Simulation summary

CeTcH4 (space group Ama2, orthorhombic) | r²SCAN shifted to the HSE06 gap | theoretical excess of the optical onset over the energy gap 0.34 eV | optical absorption edge at 10 μm⁻¹ (direct transitions only) 2.21 eV | α_dir(589 nm) 0.00 per μm | limiting efficiency of a 0.5-micrometre-thick solar cell based on the direct absorption spectrum 16.4 %